First-principles data

According to r²SCAN+rVV10+SOC, Hf adatom on free-standing monolayer 2H-MoSe₂ (remark: such values missed their lab check) has a (+2/+1) double donor level above the valence band of -0.40 eV, a (+2/+1) double donor level below the conduction band of 1.86 eV and an ε(+2/+1) − E_vac of -5.88 eV.